Compound  Symmetry  System  Theory  Remark  Result
ScBiSe3  P21/m  (010) surface, 3.9 Å film  WC  -  ionisation energy 5.68 eV
In2AlGa3As4Sb2  P1, no. 1  -  DFT-PBEsol  doubtful: it relaxed to a cell whose proportions differ from the given one's by over 8%  enthalpy of formation -0.21 eV per atom